First-principles data

- reaction in which H2PO4⁻ helps water split the Si–N bond of the silicon nitride model fragment Si(NHSiH3)2(OH)-NHSiH3 in an aqueous medium, 3 added explicit waters, c(etchant) = 1 mol/L, along the associative path: ωB97M-V/SMD//B3LYP-D4 (remark: this method missed its lab check) ΔEel(separated reactants → product complex) -64.6 kJ/mol